Computed values

[DFT-r2SCAN] HgSc2S4 (space group Fd-3m): hull distance = 0.0 meV/atom, atomization energy per atom = 4.55 eV per atom, ρ_calc = 4.42 g/cc, E_form (SOC) = -1.650 eV per atom
[DFT-r2SCAN] CaPtH3 (space group C2/c): hull distance = 0.0 meV/atom, atomization energy per atom = 3.61 eV per atom, ρ_calc = 6.98 g/cc, E_form (SOC) = -0.641 eV per atom